DFT results

NbPd2 (space group I4/mmm), (110) surface, 4.7 Å film
functional: LDA (VWN)
remark: doubtful: it includes the strain energy of another functional's geometry
surface formation energy: 2.0 J/m²

ZrAg2(100) surface (space group No. 139), 7.0 Å thick film
functional: MEAM (force field)
surface formation energy: 1.6 J/m²

Fe4Co3PtNi2(110) surface (space group No. 99), 4.0 Å thick film
functional: PBEsol
surface formation energy: 2.3 J/m²

Pd5Ag2 (space group C2/c), (001) surface, 7.1 Å film
functional: HSE06
remark: doubtful: it includes the strain energy of another functional's geometry
surface formation energy: 1.4 J/m²

Nb2WMo8(100) surface (space group No. 12), 7.8 Å thick film
functional: r²SCAN+SOC
remark: doubtful: it includes the strain energy of another functional's geometry
surface formation energy: 3.2 J/m²

O′3-type Na3SbCo2O6(010) surface, 4.5 Å thick film
functional: BLYP
remark: doubtful: it includes the strain energy of another functional's geometry
surface formation energy: 0.7 J/m²

Mg3RhCu2(10-10) surface (space group No. 164), 15.2 Å thick film
functional: PBEsol
surface formation energy: 1.3 J/m²

CoTi2Si2 (space group P4/mbm), (100) surface, 5.9 Å film
functional: PBEsol
surface formation energy: 2.6 J/m²

BaMnF4 (space group Cmc21), (010) surface, 15.1 Å film
functional: LDA+U
remark: not the ground state; doubtful: it includes the strain energy of another functional's geometry
surface formation energy: 0.5 J/m²

K2HgGeSe4(100) surface (space group No. 121), 4.0 Å thick film
functional: HISS
remark: doubtful: it includes the strain energy of another functional's geometry
surface formation energy: 0.2 J/m²

Ta2NbP3(10-10) surface (space group No. 155), 6.6 Å thick film
functional: PET-OMAD-S (machine-learned potential)
surface formation energy: 2.5 J/m²

Ca5Pd2(001) surface (space group No. 15), 3.8 Å thick film
functional: r²SCAN
surface formation energy: 0.7 J/m²

Cu2HgIn2S5 (space group Cm), (010) surface, 3.9 Å film
functional: r²SCAN+rVV10
surface formation energy: 0.5 J/m²

Rh4Co (space group I4/m), (110) surface, 12.5 Å film
functional: PBEsol
surface formation energy: 3.0 J/m²

Cs2AgCuO4(010) surface (space group No. 38), 10.4 Å thick film
functional: HISS
remark: doubtful: it includes the strain energy of another functional's geometry
surface formation energy: 0.2 J/m²

InGaPSb(11-20) surface (space group No. 156), 4.2 Å thick film
functional: PBEsol
surface formation energy: 0.3 J/m²

indium bismuthide (InBi) (space group No. 187), (11-20)-oriented surface, 5.1 Å thick film
functional: optPBE-vdW
remark: doubtful: it includes the strain energy of another functional's geometry
surface formation energy: 0.3 J/m²

ZrTiB4(11-20) surface (space group No. 191), 6.2 Å thick film
functional: LDA
remark: doubtful: it includes the strain energy of another functional's geometry
surface formation energy: 4.2 J/m²

Pt3Cu2(10-10) surface (space group No. 164), 9.4 Å thick film
functional: HSE06
remark: doubtful: it includes the strain energy of another functional's geometry
surface formation energy: 2.1 J/m²

InMnF3 (space group C2/m), (100) surface, 16.2 Å film
functional: HSE06
remark: not the ground state
surface formation energy: 0.2 J/m²

Y2ZrZn3(10-10) surface (space group No. 164), 4.2 Å thick film
functional: r²SCAN
surface formation energy: 1.3 J/m²

CoPd4Ni3(11-20) surface (space group No. 156), 5.3 Å thick film
functional: EAM (force field)
surface formation energy: 1.8 J/m²

SrMg4(110) surface (space group No. 87), 10.2 Å thick film
functional: PBEsol
surface formation energy: 0.7 J/m²

HfPtPd2(100) surface (space group No. 139), 7.9 Å thick film
functional: HSE06
remark: doubtful: it includes the strain energy of another functional's geometry
surface formation energy: 2.0 J/m²

Y2ScN3(11-20) surface (space group No. 164), 5.0 Å thick film
functional: r²SCAN+SOC
remark: doubtful: it includes the strain energy of another functional's geometry
surface formation energy: 2.8 J/m²

Hf2Ni4ZnAl(11-20) surface (space group No. 164), 10.1 Å thick film
functional: PET-OMat-S (machine-learned potential)
surface formation energy: 1.9 J/m²

Ca2LaAu2(100) surface (space group No. 127), 11.8 Å thick film
functional: PBEsol
surface formation energy: 0.9 J/m²

HfZr2TiN4(110) surface (space group No. 99), 11.2 Å thick film
functional: HSE06
remark: doubtful: it includes the strain energy of another functional's geometry
surface formation energy: 1.5 J/m²

Ba2SiO2S2(010) surface (space group No. 11), 12.1 Å thick film
functional: r²SCAN
surface formation energy: 0.5 J/m²

MgPt5Zn4(110) surface (space group No. 123), 8.1 Å thick film
functional: WC
remark: doubtful: it includes the strain energy of another functional's geometry
surface formation energy: 2.0 J/m²

InGaAlSb3(110) surface (space group No. 38), 8.2 Å thick film
functional: PBEsol
remark: doubtful: the cells may differ in a second way, such as a distortion that only some of them made, so their differences needn't come from the stated change
surface formation energy: 0.5 J/m²

RuNiCuAl2(100) surface (space group No. 107), 8.9 Å thick film
functional: r²SCAN
surface formation energy: 2.4 J/m²